InGa2SbAs2 (11-20) in P3m1, film thickness 6.4 Å | DFT-PBE | ionization energy: 4.83 eV